DFT results

- hafnium impurity at the CSL Σ9 (221)[1$\bar{1}$0] symmetric tilt boundary in fcc copper, one impurity atom per 0.77 nm²: DFT-r2SCAN (remark: only its sign was checked against measurements) change in ideal work of separation per segregant atom, Rice-Wang thermodynamic model, segregant at its most favourable site on either fracture surface (negative if embrittling) 0.22 eV, ΔW$_{sep}$ (solute at its lowest-energy fracture-surface site) 0.05 J/m^2
- amorphous SiOCN with 11 at.% H (Si$_{40}$O$_{40}$N$_{18}$C$_{10}$H$_{14}$ model), reaction Si-C + H2S → Si-SH + H-C of one molecule with one Si-C bond, mean value for 3 representative bonds: r2SCAN+rVV10 (remark: this method missed its lab check on reaction energies; the glass is a bond-switching model; many such bonds gave no path) E(product) − E(empty glass) − E(free molecule) 0.69 eV
- polar o-HfO$_{2}$ with 6.25% of the cations replaced by Y and 1.56% of the O sites left vacant as compensation, polar-phase (111) in-plane lattice, ε$_{∥}$ = -1%, this phase in its lowest-energy epitaxial orientation, single quasirandom Hf$_{30}$Y$_{2}$O$_{63}$ supercell: r2SCAN+rVV10 CN_eff(Y) 6.4, average bond distance of Y to its bonded neighbors 2.246 Å, CN_eff(Hf) 6.7, average bond distance of Hf to its bonded neighbors 2.123 Å, CN_eff(O) 3.4, average bond distance of O to its bonded neighbors 2.127 Å
- PtSe$_{2}$ monolayer supported on a polar α-In$_{2}$Se$_{3}$-like Ga$_{2}$S$_{3}$ monolayer, 1×1-on-1×1 interface, polar layer strained to the common lattice, its dipole toward PtSe$_{2}$ relative to its dipole pointing away: optB86b-vdW (remark: not checked against measurements; sensitive to the choice of valence shells) change in total energy per unit area 2.21 meV/Å^2
- zircon-type ZrSiO$_{4}$, complex of nitrogen incorporated on the oxygen sublattice and an oxygen vacancy defect (NO–VO), charge 0, spin 1/2, about Cs symmetry, nucleus: Zr with 7 O at 2.06 to 2.24 Å, 3.76 Å from the atom with the most spin: DFT-HSE06 (remark: this charge is never the stable one) e²qQ/h (⁹¹Zr) -51.1 MHz, EFG asymmetry parameter η 0.14, local spin population from Voronoi analysis 0.118 electrons, atomic s spin population ρ$_{s}$ (PAW sphere) 0.008 electrons, integrated p spin density inside the atomic PAW sphere 0.004 electrons, N$_{d}$↑ − N$_{d}$↓ in the atom's PAW sphere 0.037 electrons
- polar orthorhombic HfO$_{2}$ (space group Pca2_1) with 6.25% of the cations replaced by La and 6.25% by P, no applied stress, random alloy modelled by one Hf$_{28}$La$_{2}$P$_{2}$O$_{64}$ SQS, single-domain, axis convention: 1 the longest axis, 3 parallel to P on the fluorite-referenced branch: DFT-r2SCAN (remark: not checked against measurements) piezoelectric coefficient e$_{33}$ -2.07 C m⁻², piezoelectric coefficient e$_{31}$ -2.09 C m⁻², piezoelectric coefficient e$_{32}$ -1.90 C m⁻², piezoelectric coefficient e$_{15}$ 0.21 C m⁻², piezoelectric coefficient e$_{24}$ -0.08 C m⁻²
- interstitial H near the interface of amorphous Al2O3 on β-Ga2O3(-201), 4.2 Å into the amorphous Al2O3 from interface 2, bonded to 1 O at charge +1, bonded to 2 Al at charge -1: DFT-HSE06 (remark: one site in one model) net spin moment of the cell at charge +1 0.00 Bohr magnetons, shortest bond length of the H atom, to O, charge state +1 0.971 Å, IAO charge of the H atom, charge state +1 0.41 e
- protonolysis reaction Hf(NH$_{2}$)$_{3}$Cl(g) + NH$_{3}$(g) → Hf(NH$_{2}$)$_{4}$(g) + HCl(g): PW6B95-D3(BJ)//ωB97X-D3(BJ) (remark: the same calculation in ωB97M-V missed its lab check on transition metals' reaction enthalpies) Δ$_{r}$H(298 K) 113.2 kJ mol⁻¹
- Al2O3 on As-terminated In0.5Ga0.5As(001), Al atom (bonded to 5 O at 1.78 to 1.98 Å; bonded to the added O; 1.6 Å into the amorphous Al2O3 from the interface) at an As dangling bond (backed by one Al, one Ga and one In) with added OH (charge 0; 0.6 Å into the In0.5Ga0.5As from the interface) in a stack: PBEsol ΔSCF on HSE06 geometries (remark: atoms' shifts narrowly missed their lab check; one small model of the interface; the alloy is an ordered stand-in; the frozen core made Al's shifts 12% off in test molecules) Al 2p XPS peak shift toward higher binding energy from the average position inside the amorphous Al$_{2}$O$_{3}$ before the defect is introduced 0.02 eV, Al 2p core-level shift in the initial-state approximation, relative to the average for atoms inside the amorphous Al$_{2}$O$_{3}$ in the absence of the defect 0.43 eV, final-state contribution to the Al 2p core-level shift relative to the mean line inside defect-free amorphous Al$_{2}$O$_{3}$ -0.41 eV
- reaction Co(tmeda)Cl2* → Co(CH3N(CH2)CH2CH2N(CH3)CH3)Cl2* + H* on Co/Si-terminated CoSi(100) precovered with 2.6 N(CH3)2 per nm², 1.56 nm² cell, tmeda: tetramethylethylenediamine: harmonic transition-state theory on optB88-vdW//rev-vdW-DF2 (remark: the same calculation in rev-vdW-DF2 missed its lab check on clean surfaces' barriers; an adsorbed state may be short-lived; the barrier may be far too high, as the path may not begin at the reactant's lowest pose; may be too fast, as any rise to the separated fragments isn't counted) log10 of the forward rate constant in s⁻¹ at 200 °C -2.8, log10 of the forward rate constant in s⁻¹ at 300 °C 0.0, log10 of the forward rate constant in s⁻¹ at 400 °C 2.0
- cubic Y$_{2}$O$_{3}$, aluminum incorporated on the yttrium sublattice (AlY), charge +1, spin 1/2, on the Y site with 6 O at a mean 2.28 Å, about C1 symmetry, nucleus: O with 4 Y at 2.23 to 2.36 Å, 2.76 Å from the atom with the most spin: DFT-HSE06 isotropic hyperfine parameter a for ¹⁷O -13.3 MHz, electron–nuclear dipolar coupling constant T for ¹⁷O (A∥ = A$_{iso}$ + 2T) -11.3 MHz, ¹⁷O quadrupolar coupling constant C$_{Q}$ 1.02 MHz, EFG asymmetry parameter η 0.82, local spin population from Voronoi analysis 0.064 electrons, atomic s spin population ρ$_{s}$ (PAW sphere) 0.002 electrons
- Al(CH$_{3}$)$_{2}$Cl* on Al-terminated RuAl(100) at a preadsorbed EtCp coverage of 2.5 nm⁻², slab area 1.61 × 10⁻¹⁴ cm² per cell: rev-vdW-DF2 (remark: the search may have missed a lower arrangement of the layer) shortest bond from adsorbate Al to surface Al 2.58 Å, shortest interfacial Al–Ru bond, adsorbate Al to surface Ru 2.58 Å, shortest interfacial C–Al bond, adsorbate C to surface Al 2.25 Å, shortest interfacial Cl–Al bond, adsorbate Cl to surface Al 2.42 Å, max. Al-C bond length (adsorbate) 2.16 Å, adsorbate Al–Cl bond length 2.38 Å
- surface reaction CH$_{3}$CH(CH$_{3}$)OH* → CH$_{3}$CH(CH$_{3}$)O* + H* over Ru(0001) at a chd coverage of 1.9 per nm², 1.59 nm² cell, chd: 1,3-cyclohexadiene: harmonic transition-state theory on r2SCAN+rVV10//rev-vdW-DF2 (remark: the same calculation in rev-vdW-DF2 missed its lab check on clean surfaces' barriers; may be too fast, as any rise to the separated fragments isn't counted) log10 of the forward rate constant in s⁻¹ at 200 °C 11.3, log10 of the forward rate constant in s⁻¹ at 300 °C 11.6, log10 of the forward rate constant in s⁻¹ at 400 °C 11.8
- the aqueous cleavage of the Ge-Si bond of GeH(SiH3)(OH)-SiH3 (a cluster model of SiGe) by NH2O⁻, 3 further explicit waters, etchant at 1 mol/L, direct path with no adduct: LC-ωPBE-D3(BJ)/SMD//B3LYP-D4 (remark: this method missed its lab check; the change with temperature is unreliable; ωB97M-V's barriers for Ge and SiGe are far above those from measured etch rates) log10 of the per-bond transition state theory rate in s⁻¹ at 80 °C in 1 M etchant -3.2
- Co(iPr-dad)2 adsorbed on Si-terminated CoSi2(111) precovered with 0.7 iPr-dad per nm², 1.49 nm² cell, iPr-dad: 1,4-diisopropyl-1,4-diazabutadiene: rev-vdW-DF2 q$_{Bader}$(ads) 0.13 e, adsorption-induced work function change -0.51 eV, harmonic ν$_{max}$ of the adsorbate 3071 cm⁻¹
- MoP (P$\bar{6}$m2), free-standing (11$\bar{2}$0) slab, 1.13 nm thick,, 7-atomic-layer slab, ordered O adsorption on the top side at a coverage of 5.6 × 10¹⁴ atoms/cm²: DFT-r2SCAN (remark: magnetic here, unlike the bulk, perhaps spuriously) separation of atomic planes 1 and 2 from the top after relaxation 1.685 Å, separation of atomic planes 2 and 3 from the top after relaxation 1.608 Å, separation of atomic planes 3 and 4 from the top after relaxation 1.620 Å
- GaN, complex of manganese incorporated on the gallium sublattice and tin incorporated on the gallium sublattice (MnGa–SnGa), total spin moment of 3 μB in the +2 charge state and 4 μB in the +1 charge state: DFT-r2SCAN (remark: the pair isn't bound at some charges; this method missed its lab check) trap level E$_{t}$ − E$_{v}$ (2+/1+) 0.37 eV, trap depth E$_{c}$ − E$_{t}$ (2+/1+) 1.99 eV
- α-Al$_{2}$O$_{3}$ (0001), clean surface, reaction AlCl3(CH3CN)2* + 3 H* (on O) → Al vacancy holding 3 H + AlCl3(CH3CN)2(g) at a top Al atom (originally bonded to 3 O), periodic surface cell, 1.37 nm² in area: ωB97M-V//r2SCAN+rVV10 (remark: not checked against measurements; a state may be metastable; crowded by its periodic images) desorption energy of the etching product 3.11 eV
- reaction Ir(cod)(Cp)* → Ir(Cp)* + cod* on Ir(211) precovered with 7.7 O per nm², 1.82 nm² cell, cod: 1,5-cyclooctadiene: r2SCAN+rVV10//rev-vdW-DF2 (remark: the same calculation in rev-vdW-DF2 missed its lab check on clean surfaces' barriers) transition-state energy relative to the adsorbed reactant 1.64 eV
- amorphous oxide with a metal composition of In:Ga:Zn = 5:1:6, In atom (bonded to 5 O; 3.92 Å from the defect) at an O vacancy (charge +2; the missing O was bonded to 2 In and 2 Zn; nearest metals Zn at 2.1 Å, In at 2.2 Å, In at 2.6 Å, Zn at 2.8 Å and Zn at 3.1 Å): LAK on r2SCAN geometries (remark: such values missed their lab check, which had only other elements; a learned potential made the glass) C_Q(¹¹⁵In) -120 MHz
- thallium-doped GaAs (F-43m) with a dopant concentration of 6.9×10²⁰ atoms/cm³ (3.12% of the gallium replaced), neutral dopants in a periodic supercell, undoped r2SCAN lattice parameters, without SOC: LAK on r2SCAN geometries (remark: not checked against measurements) v$_{doped}$/v$_{undoped}$ (conduction band velocity, supercell folding corrected, at the filling level for one electron per dopant) 0.99, Bloch spectral weight of the unfolded CB where E$_{F}$ would lie if each dopant donated one electron 97 %, Tl-projected weight of the conduction band at the E$_{F}$ expected for one electron per dopant 4.4 %, CB weight on replaced host atom (undoped, at E$_{F}$ for n = N$_{dopant}$) 1.9 %
- bimolecular gas-phase abstraction step GeH$_{3}$ + TaBr$_{5}$ → GeH$_{3}$Br + TaBr$_{4}$: ωB97X-D3(BJ) q_Ta (Hirshfeld, product 1) 0.42 e, distance between the newly bonded Ge and Br atoms in the second product 2.30 Å, Mayer bond order of the new Ge-Br bond in the second product 1.01, Hirshfeld (stockholder) charge on the second product's Ge atom 0.30 e
- silicon dangling bond back-bonded to three silicon atoms near the interface of SiO$_{2}$ with Si(001), 0.7 Å into the Si from interface 2, total charge 0, reaction: Si• + H2 → Si-H + H: DFT-HSE06 (remark: one path at one site in one model; an end point may not be fully relaxed; this method missed its lab check) E(separated products) − E(separated reactants) 1.12 eV
- amorphous In-Zn-O with In:Zn = 1:2, O atom (bonded to 4 Zn; 3.76 Å from the defect) at an O vacancy holding two H (charge +2; as one H on metal and a hydroxyl; the missing O was bonded to 1 In and 3 Zn; nearest metals Zn at 1.7 Å, In at 1.9 Å, Zn at 2.2 Å, Zn at 2.7 Å and In at 3.3 Å): DFT-r2SCAN (remark: not checked against measurements; a learned potential made the glass; without the cell's charged background, about 0.2 eV higher per unit of positive charge; with the core hole its sign may differ) initial-state O 1s core-level shift (CLS) from the mean O binding energy in the defect-free film -0.24 eV, initial-state O 1s core-level binding energy shift relative to the same atom in the defect-free structure 0.02 eV
- MoSi$_{2}$(110) surface step SiF$_{3}$CH$_{3}$(a) → SiF$_{2}$CH$_{3}$(a) + F(a) (tetragonal phase, Mo/Si-terminated): optB88-vdW//rev-vdW-DF2 (remark: the same calculation in rev-vdW-DF2 missed its lab check; DFT didn't follow the whole path) transition-state energy relative to the adsorbed reactant 0.67 eV, transition-state energy referenced to the vapour-phase reactant 0.19 eV
- alpha-quartz SiO$_{2}$ (P3$_{2}$21), complex of germanium incorporated on the silicon sublattice and interstitial potassium ($\mathrm{Ge_{Si}}$–$\mathrm{K_{i}}$), charge 0, spin 1/2, about C1 symmetry, nucleus: O with 1 Si at 1.60 Å, 1 Ge at 1.83 Å and 1 K at 2.88 Å, 1.83 Å from the atom with the most spin: DFT-HSE06 (remark: this charge is never the stable one) integrated p spin density inside the atomic PAW sphere 0.016 electrons
- AlN, complex of a native nitrogen interstitial and a native nitrogen interstitial ($\mathrm{N_{i}}$–$\mathrm{N_{i}}$), charge 0, C1 symmetry, local vibrational mode: the highest of 3, mainly a stretch of N-N: DFT-r2SCAN harmonic frequency ω 1501 cm⁻¹, harmonic vibrational wavenumber after double ¹⁴N → ¹⁵N substitution of the defect's two N atoms 1450 cm⁻¹
- H-terminated Si(110) (one H per surface Si atom), etch step F(g) → F (on the site's neighbour Si), with the surface's Si-Si (the named bond) parted (the first reaction of F• near the Si-Si chain bond of (*Si)(*SiH)SiF2; once the site has reacted with 1 HF), simulation box with 1.25 nm² in-plane area: HSE06-D3(BJ)//r2SCAN+rVV10 (remark: not checked against measurements) energy of reaction (infinitely separated reactants to product) -3.03 eV
- cubic CeO$_{2}$, boron incorporated on the cerium sublattice (BCe): DFT-r2SCAN net atomic charge of B from Bader analysis, defect charge state +1 2.41 e
- ordered In$_{0.5}$Al$_{0.5}$P (P$\bar{4}$m2), cobalt incorporated on the indium sublattice (CoIn): DFT-HSE06 (remark: this method missed its lab check) highest stable charge state 0.00 e, q$_{min}$ (lowest stable charge state) -1 e
- amorphous Ga$_{2}$O$_{3}$, Ga atom (bonded to 4 O; to 5 O without the defect; 2.29 Å from the defect) at an O vacancy (charge 0; the missing O was bonded to 3 Ga; nearest metals Ga at 1.4 Å, Ga at 1.6 Å, Ga at 2.3 Å, Ga at 3.1 Å and Ga at 3.6 Å): HSE06 on r2SCAN geometries (remark: such values missed their lab check; a learned potential made the glass) ⁷¹Ga NMR quadrupolar coupling parameter C_Q 19.7 MHz
- amorphous Ga-Zn-O with Ga:Zn = 1:1, O atom (neighbours Ga at 1.92 Å (which has 4 O), Ga at 1.95 Å (4 O), Ga at 1.98 Å (4 O), Zn at 2.22 Å (4 O)), quenched structure 5, no defects, broadening of 1 eV, energy axis shifted so the ZnO peak matches experiment: r2SCAN with half a core hole (remark: not checked against measurements; a learned potential made the glass) maximum cross-section σ$_{max}$ of the 1st of 2 O K-edge absorption peaks 1.63 Mb, O K-edge XAS peak cross-section (peak 2 of 2) 1.37 Mb